Task: estimate the ωB97M-V//ωB97X-D3(BJ) result for bond scission of GaF⁺ in vacuum leading to separated Ga⁺ and F (remark: not checked against measurements).
Answer: ΔE$_{diss}$(0 K) 1.26 eV

Task: estimate the ωB97M-V//ωB97X-D3(BJ) result for the gas-phase dissociation Al(GeH3)Cl2⁺ → Al(GeH3)Cl⁺ + Cl (remark: not checked against measurements).
Answer: ΔE$_{diss}$(0 K) 2.28 eV